Computed values

isolated slab with 6 metal-atom layers built from bulk antipolar Pbca Hf₀.₅Zr₀.₅O₂ in the (100) orientation, indexed on a 10.0 × 5.2 × 5.1 Å cell, Hf and Zr in alternate planes, with 1 × (O replaced by 2 Cl) on each face per 27 Å² cell; r²SCAN on r²SCAN+rVV10 geometries (remark: not checked against measurements); surface energy (mean of both faces, relative to the crystal and free HCl and H2O at 0 K): 1.12 J/m²; energy relative to the bulk monoclinic (P21/c) phase and free HCl and H2O at 0 K: 350.8 meV per cation; energy of the crystal that it was cut from relative to the bulk monoclinic (P21/c) phase: 40.9 meV per cation; magnitude of the difference between its faces' vacuum levels: 0.00 eV
c-CeO₂(111) (fluorite, Fm-3m, free-standing slab, 5 cation layers), with 3 NH3 taken up on each face per 51 Å² cell; LDA on r²SCAN+rVV10 geometries (remark: not checked against measurements); surface energy (mean of both faces, relative to the crystal and free NH3 at 0 K): 0.30 J/m²; energy relative to the bulk cubic (fluorite, Fm-3m) phase and free NH3 at 0 K: 94.2 meV per cation; energy change from the bare film (per NH3 taken up, negative if favorable): -0.768 eV
a free-standing (001) film of 6 cation layers cut from β (C2/m) Ga2O3, indexed on a 12.2 × 3.0 × 5.8 Å cell, at -2% biaxial strain, bare; LDA on r²SCAN+rVV10 geometries (remark: not checked against measurements); surface energy (mean of both faces, relative to the equally strained crystal): 1.71 J/m²; energy relative to the bulk β (C2/m) phase without strain: 324.5 meV per cation
isolated slab with 4 metal-atom layers built from bulk antipolar Pbca ZrO₂ in the (100) orientation, indexed on a 10.1 × 5.3 × 5.1 Å cell, bare; r²SCAN+rVV10 (remark: not checked against measurements; it may have no barrier to the lower form; only metastable); surface energy (mean of both faces): 2.11 J/m²; energy relative to the bulk monoclinic (P21/c) phase: 901.4 meV per cation; energy above the lowest structure found for this film: 135 meV per cation; magnitude of the difference between its faces' vacuum levels: 0.00 eV
free-standing (0001) film of 4 cation layers cut from hexagonal (P-3m1) La₂O₃, indexed on a 3.9 × 3.9 × 6.1 Å cell, 2×2 cell, with 1 NH3 taken up on each face per 53 Å² cell; r²SCAN on r²SCAN+rVV10 geometries (remark: not checked against measurements); surface energy (mean of both faces, relative to the crystal and free NH3 at 0 K): 0.63 J/m²; energy relative to the bulk hexagonal (P-3m1) phase and free NH3 at 0 K: 263.3 meV per cation; energy change from the bare film (per NH3 taken up, negative if favorable): -0.533 eV
a free-standing (010) film of 6 cation layers cut from antipolar orthorhombic (Pbca) HfO2, indexed on a 10.0 × 5.2 × 5.0 Å cell, with 2 × (O replaced by 2 F) on each face per 50 Å² cell; LDA on r²SCAN+rVV10 geometries (remark: not checked against measurements); surface energy (mean of both faces, relative to the crystal and free HF and H2O at 0 K): 0.07 J/m²; energy relative to the bulk monoclinic (P21/c) phase and free HF and H2O at 0 K: 47.5 meV per cation; energy of the crystal that it was cut from relative to the bulk monoclinic (P21/c) phase: 28.9 meV per cation; magnitude of the difference between its faces' vacuum levels: 0.00 eV